First-principles data

MS1 gives Mg3BeN2O (#123) an average volume per atom of 10.2 Å^3/atom. In experiments on TiAl2 (I41/amd), the density is 3.512 g/cm³ (X-ray density). r2SCAN predicts that TiAl2 (#191) has a mass density of 3.545 g cm⁻³, an average nearest-neighbor distance of 2.642 Å, a unit-cell edge length a of 4.350 Å, a lattice parameter c of 2.910 Å and a mean Ti-site bond distance (CN = 14) of 2.904 Å. HSE06 gives ZrZn (#62) a density of states within about 0.2 eV of the Fermi energy of 0.407 states/eV per atom. MACE-MPA-0+D3(BJ) (machine-learned potential) gives MgZnGeO4 (#74) a ΔHf of -2.16 eV per atom. LDA gives Hg3Zn2Te5 (I-4m2) a modulus of rigidity (Hill average) of 18.02 GPa, an isotropic Young's modulus in the Voigt–Reuss–Hill (VRH) scheme of 48.20 GPa, a C11 of 77.83 GPa, a C12 of 28.30 GPa, a C13 of 41.94 GPa and a C33 of 63.82 GPa. r2SCAN gives Y3Ru2Cu (#123) (remark: doubtful) a ħω_p,ab of 4.200 eV. r2SCAN+D3(BJ) gives AlTe (#225) an average volume per atom of 24.4 Å^3/atom. LC-ωPBE predicts that ordered In0.5Ga0.25Al0.25P0.75Sb0.25 (#8) (+2% (001) biaxial strain) has a min. optical phonon freq. at Γ (imag. as negative) of 73.38 1/cm. HSE06 predicts that Zr2CoAs4 (P-4m2) has a C33 of 204.7 GPa, a C44 of 58.33 GPa, a Poisson's ratio νH in the Hill approximation of 0.309, a vL (polycrystal) of 5.380 km s⁻¹, a polycrystalline shear wave velocity of 2.830 km s⁻¹ and a Debye temperature ΘD from the average sound velocity of 361.7 K. PET-OMAD-S (machine-learned potential) gives Pb3SSe2 (#12) an average volume per atom of 27.5 Å^3/atom. LDA gives 1T-HfS2 (#164) (uniaxially strained by +2% along [1-100]) an average volume per atom of 21.0 Å^3/atom. When CdS (hexagonal (greenockite)) at ambient pressure is measured, the band gap is 2.42 eV (direct). PBEsol predicts that CdS (#186) (under an applied pressure of 6 GPa) has a computed VBM–CBM gap of 1.18 eV. r2SCAN predicts that MgBe2Zn2S5 (#160) (remark: doubtful) has a c-axis lattice thermal conductivity at 300 K of 7.436 W/(m·K). SevenNet-0 (machine-learned potential) predicts that CdCuOS (P4/nmm) (-1.5% biaxial strain in the (100) plane) has a min. optical phonon freq. at Γ (imag. as negative) of 27.74 1/cm. PBEsol predicts that ordered In0.8Ga0.2P0.6Sb0.4 (#160) (+1.6% (11-20) biaxial strain) has an average volume per atom of 28.3 Å^3/atom. SCAN gives ordered Si0.5Ge0.1Sn0.4 (#119) (under an applied pressure of 4 GPa) a computed VBM–CBM gap of 0.44 eV. r2SCAN gives Pd3Au (#139) (-1.5% (100) biaxial strain) a min. optical phonon freq. at Γ (imag. as negative) of 124.9 1/cm. LDA gives RbGaGeBr2Cl4 (#5) an average volume per atom of 28.8 Å^3/atom. r2SCAN gives RuW3CN3 (#38) a mass density of 14.28 g cm⁻³, an average nearest-neighbor distance of 2.127 Å, a unit-cell edge length a of 2.834 Å, a cell parameter along the b axis of 5.735 Å, a lattice parameter c of 10.11 Å and a mean Ru-site bond distance (CN = 6) of 2.274 Å. LDA predicts that CaO3 (#41) (+1% (001) biaxial strain) has a total energy per atom referenced to zero strain of 1.104 meV atom⁻¹ and a ⟨σ∥⟩ (tension positive) of 1.556 GPa. PET-OMAD-S+D3(BJ) (machine-learned potential) gives H2AlCl5 (#1) a compression modulus of 7 GPa. Experimentally, unstrained YSi2 (phase not stated) has a band gap of 0 eV (metallic, no gap). HSE06 gives YSi2 (#191) (strained +1.2% in shear between [0001] and [1-100]) a computed VBM–CBM gap of 0.00 eV. PET-MAD-S 1.6+D3(BJ) (machine-learned potential) gives ordered Ga0.5Al0.5Te0.125Se0.875 (#156) (uniaxially strained by +1% along [11-20]) (remark: without LO-TO splitting) a highest phonon wavenumber at q = 0 (without LO–TO splitting) of 440 1/cm. PET-OMAD-S (machine-learned potential) gives ZnGa2SiAs4 (#121) (+1% (100) biaxial strain) (remark: without LO-TO splitting) a highest phonon wavenumber at q = 0 (without LO–TO splitting) of 370 1/cm.